First-principles data

| compound | symmetry | method | remark | ratio of the best direction's lattice thermal conductivity to the worst's at 300 K by the Boltzmann equation in r2SCAN | lattice thermal conductivity in its worst direction at 300 K by the Boltzmann equation in r2SCAN [W/(m K)] | mean lattice thermal conductivity at 300 K by the Boltzmann equation in r2SCAN [W/(m K)] | mean lattice thermal conductivity in r2SCAN at 300 K in grains of 20 nm [W/(m K)] |
|---|---|---|---|---|---|---|---|
| orthorhombic Hf3CuN | Cmcm, no. 63 | Boltzmann equation in r2SCAN | without scattering by electrons; metallic, and in good metals electrons carry most of the heat; the lattice part leaves out scattering by electrons, so may be too high | 1.82 | 6.28 | 9.55 | 3.48 |